Simulation summary

Calculations on trigonal BaCo3N2 (space group P-3m1) with PBEsol yield an atomic volume of 16.0 Å³/atom.
With r2SCAN, we obtain for rhombohedral TaNi4CuZn4 (space group R-3m) a B_0 of 172 GPa.
Calculations on ilmenite NaSbO3 (space group R-3) with r2SCAN yield a ρ of 4.94 g/cm^3, an energy above the lowest-energy combination of other phases of -86 meV/atom and an E_coh of 4.22 eV/atom. Experiment gives it a density of 4.95 g/cm³ (brizziite, calculated from X-ray cell).
Calculations on monoclinic Co5Ni2 (space group C2/m) with r2SCAN yield a maximum local magnetic moment of 1.98 Bohr magnetons, a saturation magnetic polarisation J_s of 1.65 T, an abs((N_↑ − N_↓)/(N_↑ + N_↓)) at E_F of 67 % and an energy of the lowest non-ferromagnetic order relative to the ferromagnetic state of 109 meV per magnetic atom.
With r2SCAN, we obtain for BaVO3 (space group P63/mmc) an atomic volume of 12.7 Å³/atom.
Calculations on orthorhombic Ta2Mn2Fe2Si5 (space group Ibam) with r2SCAN yield a B_0 of 175 GPa.
With r2SCAN, we obtain for the (10-10) surface of theta-TaN (space group P-6m2) a surface energy of 3.08 J m⁻².
With r2SCANh, we obtain for bixbyite indium oxide a magnetic moment of 0.00 Bohr magnetons per atom.
Calculations on orthorhombic Mg2Ni2AlRuO8 (space group Cmm2) with r2SCAN+U yield a ρ of 4.79 g/cm^3.
With r2SCAN+rVV10, we obtain for monoclinic Au5Ge2As3 (space group Cm) an atomic volume of 19.9 Å³/atom.
With r2SCAN+U, we obtain for monoclinic cobalt pyrovanadate (Co2V2O7) (space group C2/c) a magnetic moment of 0.00 Bohr magnetons per atom.
Calculations on rhombohedral Fr4HgSb2 (space group R-3m) with r2SCAN+rVV10 yield a magnetic moment of 0.00 Bohr magnetons per atom.
With r2SCAN, we obtain for tetragonal La5HgAs2O (space group I4/mcm) an atomic volume of 27.9 Å³/atom.
With r2SCAN, we obtain for Fe7Al (space group Pm-3) a maximum local magnetic moment of 2.90 Bohr magnetons, a saturation magnetic polarisation J_s of 2.17 T, an abs((N_↑ − N_↓)/(N_↑ + N_↓)) at E_F of 58 % and an energy of the lowest non-ferromagnetic order relative to the ferromagnetic state of 146 meV per magnetic atom.
Calculations on monoclinic Ba8V7O22 (space group C2/m) with r2SCAN+U yield a ρ of 5.42 g/cm^3 and an energy above the lowest-energy combination of other phases of 0 meV/atom.
With r2SCAN+rVV10, we obtain for the (001) surface plane of monoclinic CsTl3In4Se6 (space group C2/m) a valence band maximum below the vacuum level of 3.85 eV.
With r2SCAN, we obtain for tetragonal VCr3Si8 (space group P4/mmm) a ρ of 5.04 g/cm^3, an energy above the lowest-energy combination of other phases of 27 meV/atom, an E_coh of 4.66 eV/atom and a N(E_F) of 0.22 per eV per atom.
Calculations on tetragonal Mn4Ni3PdCu8 (space group P4/mmm) with r2SCAN yield a computed VBM–CBM gap of 0.00 eV.
Calculations on hexagonal Os12Ir5B17 (space group P-6m2) with r2SCAN yield a ρ of 16.05 g/cm^3, an energy above the lowest-energy combination of other phases of 36 meV/atom, an E_coh of 7.24 eV/atom and a N(E_F) of 0.32 per eV per atom.
With r2SCAN, we obtain for Sm4SeS3 (space group C2/m) an atomic volume of 23.4 Å³/atom.
With PBEsol, we obtain for hexagonal tungsten dinitride (WN2) (space group P-6m2) a B_0 of 378 GPa.
Calculations on monoclinic FeO(OH)·H2O (space group P21/c) with r2SCAN+U+rVV10 yield a shear modulus of 56 GPa and a Young modulus of 142 GPa.
Calculations on cinnabar-type mercury selenide (space group P3221) with HSE06, with r2SCAN's spin-orbit correction yield a computed band-gap energy (E_g) in the PV cell of 1.40 eV. In experiments on HgSe (F-43m), the band gap is 0.0 eV (zero-gap material).
With r2SCAN, we obtain for YCr (space group P4/nmm) a magnetic moment of 0.12 Bohr magnetons per atom.